- hcp zinc: optB88-vdW bulk modulus 59 GPa [measured: bulk modulus 70 GPa (polycrystal, 293 K)]